First-principles data

Within WC, cubic perovskite AlLaO3 (uniaxial [110] strain of -1.5%) (remark: doubtful) is found to have a directional harmonic mean hole mass ⟨1/mh*⟩⁻¹ of 0.904 m₀.
Cu2NiPt (C2/m, monoclinic) was studied in EAM (force field), where its shear modulus (VRH average) equals 60.96 GPa, its aggregate Young's modulus Y (VRH) equals 164.2 GPa, its Poisson's ratio (Voigt–Reuss–Hill average) equals 0.347, its longitudinal sound velocity vl (polycrystalline) equals 4.387 km/s, its isotropic aggregate VS equals 2.125 km/s and its Debye temperature from elastic wave velocities equals 313.1 K.